Compound  Symmetry  Functional  D(E) averaged from about 0.2 eV below to about 0.2 eV above E<sub>F</sub> [states/eV per atom]
ordered Sr<sub>0.5</sub>Ca<sub>1.5</sub>Zn  P4mm, No. 99  r²SCAN+SOC  0.778
Sr2Li2SiGe  P4mm  WC  0.631